Simulation summary

At the PBEsol on r²SCAN geometries level, Si migration by the vacancy mechanism in VN (space group P-6m2) (on N's site, paired with a vacancy of N) (remark: not checked against measurements; a structure wasn't relaxed in its final electronic state; an upper bound; activation energies built on it missed their lab check) shows an E_m in the (001) plane of 3.57 eV, an E_m (3D), upper bound of 4.86 eV and an E_saddle,max (solute hops) − E_min (solute–vacancy pair) of 1.63 eV.
At the PBEsol ΔSCF on HSE06 geometries level, a Hf atom (bonded to 5 O at 1.98 to 2.17 Å and 1 F at 2.72 Å; bonded to the added F; 0.9 Å into the amorphous HfO2 from the interface) at an O vacancy with added F (charge +1; 0.9 Å into the amorphous InGaZnO4 from the interface) in a stack of a-HfO2/a-InGaZnO4 stack (remark: atoms' shifts narrowly missed their lab check; one small model of the interface; includes a wider rearrangement of the stack; the frozen core made Hf's shifts 21% too large in test molecules) shows a Hf 4f core-level shift (CLS) referenced to the same atom in the defect-free cell of -0.29 eV, a Hf 4f chemical shift due to initial-state effects, relative to the same atom in the defect-free system of -0.39 eV and a final-state relaxation contribution to the Hf 4f BE shift vs. the same atom with no defect of 0.10 eV.
At the HSE06 (partly with r²SCAN force constants) + T-matrix and Boltzmann transport level, sulfur at the oxygen position in monoclinic Ga2O3 (off-site S on a threefold O site with two octahedral Ga neighbors, q = +2, 1×10²⁰ cm⁻³ defects, no phonon scattering by free carriers) (remark: the same calculation in r2SCAN missed its lab check on dopants that give free carriers) shows an average defect scattering rate of 1.5 THz phonons from mass contrast alone of 0.021 ns⁻¹, an average defect scattering rate of 2 THz phonons from mass contrast alone of 0.076 ns⁻¹, an average defect scattering rate of 3 THz phonons from mass contrast alone of 0.31 ns⁻¹, an average defect scattering rate of 4 THz phonons from mass contrast alone of 2.4 ns⁻¹ and an average defect scattering rate of 6 THz phonons from mass contrast alone of 13 ns⁻¹.
According to rev-vdW-DF2, the band of the Si-O stretch of O bonded to In and Si (one mode per cell) at the reacting site after the step In-O-H* + HfCl4 → In-O-HfCl3* + HCl (earlier: InMe3 binds at O-H and loses Me as CH4, then H2O replaces the grafted group's Me with OH, releasing CH4 (twice)) on OH-terminated α-cristobalite SiO2(101) with 4.9 single Si-OH groups per nm² (in-plane cell area of 1.6 nm²) (remark: such values missed their lab check in r2SCAN+rVV10; the product may have lower forms) has a harmonic frequency of 1022 cm-1.
According to DFT-HSE06, sulfur at the phosphorus position paired with an indium vacancy defect in InP (ground-state structure at each charge state q) (remark: the spin is unsure) has a CTL (0/-1) referenced to the valence band edge, cell volume changed hydrostatically by -1.5% of 0.380 eV, a CTL (0/-1) referenced to the valence band edge, cell volume changed hydrostatically by +1.5% of 0.469 eV, a thermodynamic transition level 0/-1 above the valence band edge for +2% biaxial strain on (001), in the most stable defect orientation of 0.356 eV, a (0/-1) charge transition level above the VBM at -1% strain under uniaxial stress along [110], most favorable defect orientation of 0.356 eV and a (0/-1) charge transition level above the VBM at +1% strain under uniaxial stress along [110], most favorable defect orientation of 0.415 eV.
According to optB86b-vdW on r²SCAN geometries, vacancy-mediated platinum diffusion in trigonal Al3Ni2 (space group P-3m1) (Al-site substitutional–vacancy pair, vacancy also on the Al site) (remark: not checked against measurements; an upper bound; activation energies built on it missed their lab check) has an E_m in the (001) plane of 1.42 eV, an E_m (3D), upper bound of 2.20 eV and an E_saddle,max (solute hops) − E_min (solute–vacancy pair) of 1.27 eV.
At the DD-PBE0 on HSE06 geometries level, calcium at the aluminum position paired with magnesium at the aluminum position in AlN (charge 0, spin 1, about Cs symmetry, nucleus: Mg with 4 N at 2.00 to 2.06 Å, part of the defect, 3.3 Å from the atom with the most spin) (remark: the ground state is unsure) shows a C_Q(²⁵Mg) of 8.40 MHz and a spin density integrated over the atom's Voronoi cell of -0.002 electrons.
At the rev-vdW-DF2//r²SCAN+rVV10 level, the ligand transfer F* + SiCl(CH3)3 → Cl* + SiF(CH3)3, which hands Cl to a top Hf atom (originally bonded to 5 F and 3 O) on F-covered monoclinic HfO2(-111), 18.3 F atoms/nm² (surface area of 1.31 nm² per cell) (remark: not checked against measurements; a surface atom is also pulled from its site; the starting site has a lower form; the surface is metastable, as it has a lower form) shows an energy of reaction from the isolated reactants to the adsorbed products, without desorption of 0.12 eV.
According to r²SCAN on HSE06 geometries, silicon on the carbon site in 3C-CSi (space group F-43m) (3C polytype, charge +1, spin 1/2, about Cs symmetry, nucleus: Si with 4 Si at 2.16 to 2.24 Å, part of the defect and with the most spin) has a spin density integrated over the atom's Voronoi cell of 0.220 electrons.
At the HSE06 on r²SCAN geometries level, an O atom (bonded to 3 Ga; 2.93 Å from the defect) at an O vacancy (charge 0; the missing O was bonded to 3 Ga; nearest metals Ga at 1.4 Å, Ga at 1.8 Å, Ga at 2.2 Å, Ga at 3.4 Å and Ga at 3.4 Å) in amorphous InGaO_x (In/Ga = 1/5) (remark: such values missed their lab check; a learned potential made the glass) shows a ¹⁷O quadrupolar coupling constant C_Q of 5.55 MHz.
At the RPBE level, a 3-atom Re cluster on Cu(111) (lowest form found, unreacted with the surface) (remark: the same calculation in r2SCAN+rVV10 missed its lab check) shows an energy gain per atom on clustering of isolated adatoms (positive if clustering is favourable) of 1.92 eV, a binding energy of one atom to the rest of the adsorbed cluster, relative to an isolated adatom (positive if bound) of 3.05 eV, a ΔE per atom relative to bulk metal of 2.84 eV and an average binding energy per atom of the supported cluster, free-atom reference (positive = bound) of 4.21 eV.
According to r²SCAN with HSE06 band edges, scandium at the niobium position in rhombohedral LiNbO3 (space group R3c) (under the most favourable growth conditions for the dopant, Δμ_Sc = -8.06 eV and Δμ_Nb = -7.72 eV relative to the elemental phases) (remark: not checked against measurements) has a formation energy E_f of the defect with charge +4 for a Fermi level at the top of the valence band of -0.54 eV, a formation energy E_f of the defect with charge +3 for a Fermi level at the top of the valence band of 0.50 eV, a formation energy E_f of the defect with charge +2 for a Fermi level at the top of the valence band of 1.12 eV, a formation energy E_f of the defect with charge +1 for a Fermi level at the top of the valence band of 2.17 eV, a formation energy E_f of the defect with charge -1 for a Fermi level at the top of the valence band of 5.06 eV and a formation energy E_f of the defect with charge -2 for a Fermi level at the top of the valence band of 6.27 eV.
According to PBEsol ΔSCF on r²SCAN+rVV10 geometries, an Al atom (bonded to 3 N, and to 3 Mo of the surface) of intact adsorbed Al(NMe2)3 on bare Mo(110) slab (θ = 0.89 nm⁻²) (remark: its lab check passed, but had no case like this; its calibration, in a metal, may not carry over) has an E_B(Al 2p3/2) (E_F = 0, calibrated to one experimental line) of 73.31 eV.
At the RPBE ΔSCF on r²SCAN+rVV10 geometries level, a surface N atom (bonded to H and 3 Ti, and to Hf of the adsorbate; donating an H bond to I; 0.1 Å above the adsorbate-free surface's top heavy atom; one of 3 alike) beside intact adsorbed HfI4 on TiN(111), with a full layer of NH in the places of the next N (coverage 1.08 per nm²) (remark: its lab check passed, but had no case like this; an idealized termination) shows an E_B(N 1s) (E_F = 0, calibrated to one experimental line) of 396.84 eV and a N 1s core-level shift with respect to the substrate line of -0.38 eV.
At the DFT-PBEsol level, Zn at the coincidence interface of Ru(0001) with Ti(0001) (one solute atom per 1.01 nm², matched at 16:13 surface cells, rotated by 13.9°, Ti strained by 2.2% and 2.2%) (remark: the same calculation in r2SCAN missed its lab check; an idealized interface, with no sites tried inside the Ti; the conductor would break within itself first) shows a solute-induced change in the work of separation per solute atom in the Rice-Wang model, solute on the Ru side after fracture (negative = embrittling) of -0.74 eV.
At the HSE06 ΔSCF on r²SCAN+rVV10 geometries level, a surface O atom (bonded to H and Zn, and to Al of the adsorbate; donating an H bond to O; 0.6 Å above the adsorbate-free surface's top heavy atom; one of 2 alike) beside reacted AlCl3 (split into AlCl2 (on O and Zn) and Cl (on Zn)) on hydroxyl-terminated wurtzite ZnO(0001) with bridging OH at a surface density of 5.6 nm⁻² (θ = 0.92 nm⁻²) (remark: its lab check passed, but had no case like this; the slab has an unscreened polarization field; the slab's own field lowers the top's lines by roughly 0.2 eV against the substrate's; other products may be lower) shows a binding energy E_b of the oxygen 1s level with respect to the vacuum level of the surface without adsorbates (calibrated to one measured line) of 534.89 eV and an O 1s core-level shift with respect to the substrate line of 1.78 eV.